First-principles data

According to r2SCAN+rVV10, the reaction C5H13O2Si* + H2 → C5H14O2Si + H* at a full inhibitor layer of trimethoxy(propyl)silane (bound by Si(nPr)(OMe)3 + H* → SiC5H13O2* + CH4O; 2.0 per nm²) on amorphous WO3 with 4.1 OH per nm² (a model of tungsten's native oxide) (1.46 nm² cell) (remark: one patch of a glass that a learned potential made) has a length of the new H-O bond in the product of 0.98 Å.
At the r2SCAN+rVV10 level, the reaction Ru(dmpd)* + H2 → RuH(dmpd)* + H* (with that H on an atom that held the fragment) on amorphous HfO₂ at an OH density of 6.7 per nm² on which Ru(dmpd)2 has reacted with a surface O-H* to give O-Ru(dmpd)* and Hdmpd (1.19 nm² cell) (remark: one patch of a glass that a learned potential made; the precursor's own reaction is doubtful; the product is barely a minimum) shows a length of the new H-O bond in the product of 1.05 Å and a length of the new Ru-H bond in the product of 1.70 Å.
At the r2SCAN+rVV10 level, the reaction MoOF3* + H2 → MoHF3(OH)* on Cu2O(100) with 5.6 bridging OH per nm² (a model of copper's native oxide), carrying the product of O-H* + MoOF4 → O-MoOF3* + HF (1.43 nm² cell) (remark: the precursor's own reaction is doubtful) shows a length of the new H-O bond in the product of 0.96 Å and a length of the new Mo-H bond in the product of 1.72 Å.
At the r2SCAN+rVV10 level, the reaction MoH(C5H5)2* + H2 → MoH2(C5H5)2* + H* (with that H on an atom that held the fragment, and then MoC10H12 leaves to the gas) on amorphous Ta₂O₅ surface with an OH density of 4.7 nm⁻² and chemisorbed O-MoH(C₅H₅)₂* formed when MoCp2H2 reacts at O-H* and releases H₂ (1.27 nm² cell) (remark: one patch of a glass that a learned potential made; the precursor's own reaction is doubtful; the slab has a lower form) shows a length of the new H-O bond in the product of 0.99 Å and a length of the new Mo-H bond in the product of 1.70 Å.
At the r2SCAN+rVV10 level, the reaction MoH2(C5H5)* + H2 → MoH3(C5H5)* + H* (with that H on an atom that held the fragment) on amorphous Al2O3 with 7.2 OH per nm², carrying the product of O-H* + MoCp2H2 → O-MoH2(C5H5)* + CpH (1.11 nm² cell) (remark: one patch of a glass that a learned potential made; the slab has a lower form) shows a length of the new H-O bond in the product of 0.96 Å and a length of the new Mo-H bond in the product of 1.73 Å.
At the r2SCAN+rVV10 level, the reaction MoOF3* + H2 → MoHF3(OH)* on wurtzite CoO(0001) with 5.7 bridging OH per nm² (a model of cobalt's native oxide), carrying the product of MoOF4 → MoOF3* + F* (1.40 nm² cell) (remark: the precursor's own reaction is doubtful) shows a length of the new H-O bond in the product of 0.96 Å and a length of the new Mo-H bond in the product of 1.74 Å.
At the r2SCAN+rVV10 level, the reaction Ru(dmpd)* + H2 → RuH(dmpd)* + H* (with that H on an atom that held the fragment) on methylated amorphous SiO2 (a model of SiOCH), with 2.8 Si-CH3 and 1.4 OH per nm², carrying the product of O-H* + Ru(dmpd)2 → O-Ru(dmpd)* + Hdmpd (1.45 nm² cell) (remark: one patch of a glass that a learned potential made; the precursor's own reaction is doubtful; the slab may have a lower form) shows a length of the new H-O bond in the product of 0.97 Å and a length of the new Ru-H bond in the product of 1.67 Å.
At the r2SCAN+rVV10 level, the reaction MoO2Br* + H2 → MoHOBr(OH)* on disordered RuO2 layer on Ru(0001), with 3.8 OH per nm² (a model of ruthenium's native oxide), carrying the product of O-H* + MoO2Br2 → O-MoO2Br* + HBr (1.57 nm² cell) (remark: one patch of a glass that a learned potential made) shows a length of the new H-O bond in the product of 0.97 Å and a length of the new Mo-H bond in the product of 1.73 Å.